{"compound": "Ga1 Ge2 Sb1 Se5", "space_group": "P3m1, no. 156", "method": "DFT-LDA", "remark": "doubtful: it includes the strain energy of another functional's geometry", "formation enthalpy [eV atom⁻¹]": -0.28}